DFT results

| Crystal | Case | Theory | Remark | Result |
|---|---|---|---|---|
| CF2 adsorbed on Si(100)-(2×1), with one OH and one H on each dimer, and every OH on the same side of the row | coverage 0.85 per nm², intact | r2SCAN+rVV10 | at best metastable, as a reacted form is lower in r2SCAN+rVV10 | minimum non-bonding separation of adsorbate C from surface H 1.93 Å; largest change in d(C–F) from the free to the adsorbed molecule -0.007 Å |
| Sn(OtBu)4 adsorbed on hydroxylated α-Al2O3(0001), with 15.3 bridging OH per nm² | intact molecule, surface coverage 0.73 nm^-2 | r2SCAN+rVV10 | - | minimum non-bonding separation of adsorbate C from surface H 2.39 Å; largest change in d(Sn–O) from the free to the adsorbed molecule 0.010 Å |
| CoCp2 adsorbed on amorphous SiO2 with 4.1 OH per nm² | intact molecule, surface coverage 0.69 nm^-2 | r2SCAN+rVV10 | one small patch, and a learned potential made the glass; the surface is metastable, as it has a lower form | minimum non-bonding separation of adsorbate C from surface H 2.17 Å; largest change in d(Co–C) from the free to the adsorbed molecule 0.069 Å; largest Δd(C-C) on adsorption 0.037 Å |